Calculated properties

ωB97X-D3(BJ) predicts that gaseous MoH(CO)5⁻ (singlet, anion of: pentacarbonylhydridomolybdenum) has a largest ∠C–Mo–H of 180 deg.